Compound, Symmetry, Case, Functional, Remark, Result
Cr-Pd-Ag-Au compound Cr2Pd2AgAu3, Fmmm, -, MACE-MPA-0 (machine-learned potential), -, enthalpy of formation 0.0 eV per atom
Rb2GeClBr5, I4mm, "biaxial ε_∥ = +1.6%, (001) plane", PET-MAD-S 1.6 (machine-learned potential), -, strain energy 0.759 meV per atom; mean in-plane stress (negative in compression) 0.239 GPa
Li2AgF3, P-3m1, -, HSE06 hybrid DFT, -, density 4.861 g/cm3; mean NN distance 2.109 Å; a 2.956 Å; c lattice constant 8.069 Å; average distance from the Li site to its 6 nearest neighbors 2.044 Å
Y5CSe4, I4/m, -, r2SCAN meta-GGA, -, density of states N(E) averaged over approximately E_F ± 0.2 eV 0.436 states/eV per atom; arithmetic mean of the Voigt and Reuss shear moduli 50.16 GPa; modulus of elasticity (Hill average) 125.1 GPa; Poisson's ratio from the Hill-averaged bulk and shear moduli 0.247; longitudinal sound velocity v_l (polycrystalline) 5.130 km/s; transverse sound velocity v_t of the polycrystalline aggregate 2.973 km/s
Pd-Au compound PdAu4, Immm, -, HSE06 hybrid DFT, -, cell volume per atom 17 Å³ per atom
Er-Hf-Ga compound ErHf2Ga4, I4/mmm, -, MACE-MPA-0 (machine-learned potential), -, c11 172.1 GPa; c12 72.32 GPa; c13 57.10 GPa; c33 123.5 GPa; c44 -344.6 GPa
W-Nb-Pt compound W3Nb3Pt2, Pmm2, -, r2SCAN+SOC, -, enthalpy of formation -0.2 eV per atom
SrMg2AgSi (strontium magnesium silver silicide), I4mm, -, SevenNet-0 (machine-learned potential), -, cell volume per atom 24 Å³ per atom
SrCoGaO6 (strontium cobalt gallium oxide), P-31c, -, DFT (PBEsol), -, cell volume per atom 13 Å³ per atom
ZrLiGe, I4/mmm, -, r2SCAN meta-GGA, -, density 5.306 g/cm3; mean NN distance 2.740 Å; a 3.826 Å; c lattice constant 14.61 Å; average distance from the Li site to its 12 nearest neighbors 2.883 Å
double perovskite Ba2MnWO6, Fm-3m, -, MS2, not the ground state, cell volume per atom 14 Å³ per atom
Ni12AlSb3, P4/mmm, -, r2SCAN meta-GGA, -, density of states N(E) averaged over approximately E_F ± 0.4 eV 0.670 states/eV per atom; arithmetic mean of the Voigt and Reuss shear moduli 84.41 GPa; modulus of elasticity (Hill average) 220.8 GPa; c11 289.4 GPa; c12 137.6 GPa; c13 150.5 GPa
Au2CdSiS3Se, Cm, -, WC, -, calculated smallest direct gap 0.879 eV
LiSbS2, Pnma, under 3 GPa pressure, M08-HX, -, strong optical absorption onset E_onset at 10 μm⁻¹ 5.105 eV; R(589 nm) 18.08 %; refractive index at 589 nm 2.479; k (589 nm) 0.000; refractive index at 193 nm 3.568; k (193 nm) 1.721
CrSeBr, C2/m, spins up-up-down, rVV10, -, mean NN distance 2.547 Å
elemental silicon (Si), R-3m, -, rev-vdW-DF2, -, density of states N(E) averaged over approximately E_F ± 0.2 eV 0.426 states/eV per atom